Computed values

GW (G₀W₀@PBE) run on ordered ScTa0.5Nb0.5O4 [#1] finished: calculated band gap = 4.15 eV
HSE06 run on HfGeSi2O8 [#5] finished: calculated band gap = 6.17 eV
PBE run on Ti4CoIrNi2Si4 [Pm] finished: density of states within about 0.4 eV of the Fermi level = 0.705 states/eV per atom, energy of mixing from Ti2IrNiSi2 and Ti2CoNiSi2 in the P21/m structure = 1.476 meV/atom
PBEsol run on Bi3SbSe6, neutral Se vacancy (site 3 of 6) in a sheet, 20-atom cell finished: calculated gap between filled and empty levels = 0.176 eV
PBEsol run on iron cobalt nickel boride (Fe2CoNiB2) [#42], (110) facet, film 3.6 angstroms in thickness finished: density of states within about 0.2 eV of the Fermi level = 0.880 states/eV per atom, spin polarisation near the Fermi level = -51.28 %, largest spin moment on one atom = 2.683 μB
LDA run on NaTl-type LiZn, Cd_Zn, on 1 of 16 sublattice sites finished: density of states within about 0.4 eV of the Fermi level = 0.312 states/eV per atom
PBEsol run on ordered In0.4Al0.6P0.6As0.4 [#160] finished: hole mass (harmonic mean over directions) = 0.231 m_e, shear modulus (Hill average) = 36.80 GPa, Young's modulus (Hill average) = 94.40 GPa, elastic constant C11 = 129.2 GPa, elastic constant C12 = 48.06 GPa
PBE run on intermetallic Fe3Ni2 [#69], (010) facet, film 3.8 angstroms in thickness finished: density of states within about 0.2 eV of the Fermi level = 1.137 states/eV per atom, spin polarisation near the Fermi level = -70.80 %, largest spin moment on one atom = 2.830 μB